{"formula": "AlAgTeSe", "sg": "#24", "case": "conduction electrons", "xc": "HSE06 + SOC", "S at carrier concentration 1e+18 cm⁻³ and T = 600 K [μV K⁻¹]": -360, "S at carrier concentration 1e+19 cm⁻³ and T = 600 K [μV K⁻¹]": -176, "S at carrier concentration 1e+20 cm⁻³ and T = 600 K [μV K⁻¹]": -56}
{"formula": "zinc-blende beryllium polonide", "xc": "r²SCAN", "total (electronic + ionic) dielectric constant": 9.7}